Calculated properties

Calculations on technetium substituting for hafnium in monoclinic HfO2 (P21/c) (charge +2, spin 1/2, about C1 symmetry, nucleus: Hf with 7 O at 2.02 to 2.27 Å, 3.32 Å from the atom with the most spin) with PBEsol on HSE06 geometries (remark: hardly checked against measurements for such a metal; the isotropic part lacks core polarization) yield an isotropic hyperfine coupling constant of ¹⁷⁷Hf of 9.08 MHz and an axial part (A∥ − A_iso)/2 of the ¹⁷⁷Hf hyperfine tensor of 0.84 MHz.